Calculated properties

| formula | system | functional | remark | result |
|---|---|---|---|---|
| adsorbate-free Ru (0001) facet | Cl atom (bonded to Si) of intact adsorbed Si(nPr)Cl3, coverage 0.99 per nm² | PBEsol ΔSCF on r2SCAN+rVV10 geometries | not checked against measurements; at best metastable, as a reacted form is lower; the hole is probably overscreened in this small cell; a charge-transfer final state, so the main line may lie higher | core-level Cl 2p3/2 binding-energy shift (relative to Cl bonded to Si in gaseous Si(nPr)Cl3, after adding the adsorbate-free surface's work function) -0.52 eV |
| dried amorphous SiO2, with strained, exposed Si and 1.4 free OH per nm² | Cl atom (bonded to Mo; Cl-Mo 2.24 Å) of intact adsorbed MoOCl4, coverage 0.69 per nm² | PBEsol ΔSCF on r2SCAN+rVV10 geometries | not checked against measurements; one small patch, and a learned potential made the glass; the surface is metastable, as it has a lower form; at best metastable, as a reacted form is lower; less sure, as electrons probably drifted into a level that the hole pulls down | Cl 2p3/2 core-electron binding energy shift (ΔCEBE) relative to Cl bound to Mo in an isolated MoOCl4 molecule 0.15 eV |